DFT results

1. La3VO6 (space group No. 36): r²SCAN+U mass density 5.85 g cm⁻³, formation energy with respect to competing phases 64 meV/atom